First-principles data

1. Y4GeBiSe2 [Imma], Imma order with 62% unlike pairs: r2SCAN meta-GGA density of states N(E) averaged over approximately EF ± 0.4 eV 0.267 states/eV per atom, energy difference ΔE with respect to the P2/m ordered configuration 12.22 meV per atom
2. Rb3K3H4Cl2 [C2, no. 5]: vdW-DF2 (remark: doubtful) harmonic average of the effective mass of holes over crystal directions 2.705 m₀